Within HSE06-D3(BJ) on r2SCAN+rVV10 geometries, a parallel bilayer of InSe in AbbA AbbA stacking (P⊥ = 1 GPa, sites bottom → top, anions uppercase) (remark: not checked against measurements; sensitive to the layer spacing, which this method didn't relax) is found to have an energy (enthalpy) relative to AbbA BccB stacking of 201.25 meV per unit cell.